formula  symmetry  system  functional  work function [eV]
SrMgZn  P-6m2  (11-20) surface, 7.2 Å film  PBEsol  3.04